First-principles data

Calculations on NbVSe5 in P4/nmm with hybrid DFT (HSE06) yield a calculated E_gap of 0.00 eV. Calculations on Ag2CoNiAl4 in P4mm, tetragonal (keeping the Ru2CoNiAl4 lattice) with DFT (PBEsol) yield a calculated E_gap of 0.00 eV. With DFT (PBEsol), we obtain for VCu in Pm-3m, cubic (keeping the VRu lattice) a calculated E_gap of 0.00 eV. With hybrid DFT (HSE06), we obtain for GeO in Pnma, orthorhombic a calculated E_gap of 1.81 eV. With DFT-LDA, we obtain for CrCo8 in I4/mmm, tetragonal (remark: doubtful) a calculated E_gap of 0.00 eV. Calculations on HgGa4As4S in R3m with hybrid DFT (HSE06) yield a calculated E_gap of 1.13 eV. Calculations on omega-phase Ti (+0.5% [0001] uniaxial strain) with DFT (r2SCAN) yield a calculated E_gap of 0.00 eV. As measured, unstrained Ti (hexagonal) has a band gap of 0 eV (a metal, no gap). Calculations on C10H10I2CdN6O2 in P-1, triclinic with DD-r2SCANH yield a calculated E_gap of 4.02 eV. With DFT (r2SCAN), we obtain for Ga2AlB2Sb5 in R3m a calculated E_gap of 0.00 eV. With sX-LDA, we obtain for Ga4Al4P5As3 in Pmm2 a calculated E_gap of 1.74 eV. With hybrid DFT (HSE06), we obtain for NbGe2 in I4/mmm a calculated E_gap of 0.00 eV. Experiment gives NbGe2 (CrSi2 type, P6222) a band gap of 0 eV (metallic, no gap). With DFT (PBEsol), we obtain for MnCoNi2 in Pmmm, orthorhombic ((001) plane strained biaxially by -0.75%) a calculated E_gap of 0.00 eV.